Simulation summary

Ni₂Mo₃Se₄ (#2) / r2SCAN meta-GGA / ρ: 6.87 g cm⁻³ / E_compound − E_competing phases: 99 meV atom⁻¹ / atomization energy per atom: 4.45 eV/atom / DOS(E_F): 0.33 per eV per atom